Computed values

Pr2N [R-3m, No. 166], neutral vacant nitrogen site (Vac_{N}) by r²SCAN+rVV10 (remark: 4f moments left out) → ΔM_tot per vacancy -1.2 Bohr magnetons
La8V7MoO32 [P1, No. 1] by DFT-HSE06 → volume 14 Å³ per atom
Zr4GaN2 (130) surface [Cmcm, No. 63] by RPBE (remark: on (130), next to Ga and Zr) → RPBE activation energy for N2* dissociation 1.24 eV, DFT-RPBE energy of side-by-side N2 dissociation products -3.72 eV
TmCu2Ge2 (103) surface [I4/mmm, No. 139] by BEEF-vdW, on RPBE's structures → BEEF-vdW-computed energy of adsorption for OH -0.74 eV, BEEF-vdW chlorine adsorption energy E_ads -1.37 eV, ΔE_Cl* − ΔE_OH* (BEEF-vdW) -0.63 eV
Mo9NiSi6 [I-42m, No. 121] by DFT-r2SCAN → minimum anti-site pair energy -0.42 eV
Al2SnO5 [Cmcm, No. 63], vanadium on the aluminum site by r²SCAN, against HSE06's band edges → donor ionisation energy (E_C − E_D) 1.80 eV, depth ΔE of the deepest defect level from the closer of E_c and E_v 1.93 eV
RbAgHfTe3 [P21/m], neutral Ag vacancy, Ag-rich by r²SCAN+rVV10 → defect formation enthalpy ΔH_f 0.6 eV
TiFeCoSi [F-43m], neutral Co vacancy, Co-rich by DFT-r2SCAN → defect formation enthalpy ΔH_f 0.9 eV
CdGaSbS [Pca2_1, No. 29] by HSE06+D3 → calculated smallest direct gap 1.55 eV, calculated SOC-corrected band gap 1.42 eV, D_calc 5.39 g/cc, energy relative to competing phases 28 meV per atom
Hg2ZnTe3 [Cc, No. 9] by DFT-HSE06 → calculated smallest direct gap 0.66 eV
Ba16FeSc7Mo8O48 [Fmmm] by r²SCAN+U → maximum local moment m_max 3.49 Bohr magnetons, magnetic polarization J 0.00 T, lowest energy among non-FM spin configurations, referenced to FM -14 meV per magnetic atom
HfTi5N5 [C2/m, No. 12] by DFT-r2SCAN → D_calc 6.84 g/cc, energy relative to competing phases 36 meV per atom, cohesive energy per atom 6.69 eV/atom, density of states at the Fermi energy 0.50 per eV per atom